DFT results

1. YRh3Sn2 [P6mm]: r2SCAN D(E_F) with spin-orbit interaction 0.24 per eV per atom